Computed values

crystal & space group & case & method & remark & result & lab value \\
\hline
BiSb5Te9 & - & sheet & PBE0@PBE & - & ionization energy 5.59 eV & - \\
cubic strontium ferrate(IV) & - & - & GGA-PBEsol & - & mass per unit volume 5.816 g/cm³; average nearest-neighbor distance ⟨dNN⟩ 2.055 Å; cell parameter a 3.795 Å; mean distance between the iron site and the 6 closest atoms 1.898 Å & density 5.488 g/cm³ (perovskite, from unit-cell volume), a = 3.85 Å (perovskite) \\
ordered Sn0.1Ge0.1Si0.8C & #6 & strained +5.4% in shear between [001] and [010] & GLLB-SC & - & calculated direct gap Eg,dir 2.082 eV & - \\
SnSSe & - & free-standing 2D crystal & MS2 & doubtful & ionization energy 6.61 eV & - \\
CaC2-type lutetium dicarbide & #139 & - & r²SCAN & - & density of electronic states g(E) within roughly 0.2 eV on either side of the Fermi level 0.217 states/eV per atom; mean Fermi velocity ⟨vF⟩ 10.52 10⁵ m/s & - \\
ZrNi3 & #221 & in the unit cell of TiNi3 & AM05 & - & net magnetization 0.00 Bohr magnetons per atom & - \\
ordered W0.5Mo0.5Se2 & #187 & ε_biax = +2.4% in the (0001) plane & PET-OMAD-S+D3(BJ) (machine-learned potential) & - & volume 19.4 A^3/atom & - \\
CdZn2O3 & #119 & ε_biax = +0.75% in the (001) plane & GGA-PBEsol & - & volume 13.2 A^3/atom & - \\
face-centered cubic gold & - & - & DFT-LDA & doubtful & bulk modulus B0 198 GPa & bulk modulus 171.7 GPa (298 K, adiabatic, from single-crystal constants) \\
CsCl-type RuTi & - & - & GGA-PBEsol & - & density of electronic states g(E) within roughly 0.2 eV on either side of the Fermi level 0.254 states/eV per atom; mean Fermi velocity ⟨vF⟩ 7.363 10⁵ m/s & - \\
SrAl2SnO6 & #155 & - & MACE-MPA-0+D3(BJ) (machine-learned potential) & - & softest optical mode frequency at q = 0 (negative if unstable) -241.1 cm⁻¹ & - \\
Al4PAsSb2 & P3m1 & on the lattice of Ga4PAsSb2 & r²SCAN & - & softest optical mode frequency at q = 0 (negative if unstable) 44.53 cm⁻¹ & - \\